DFT results

[r2SCAN+rVV10] amorphous ZrSiO4, one Ar atom, at one cell's bottleneck, in a ring of 3 Zr, 3 Si and 6 O atoms, centred 0.77 Å from the nearest atom of the undisturbed glass, closest contact Ar to O 2.54 Å, at the transition state (remark: a learned potential made the glass; bonds of the glass change): Bader charge of Ar = -0.03 e, largest displacement of an atom of the glass = 1.92 Å, strain energy of the glass = 2.72 eV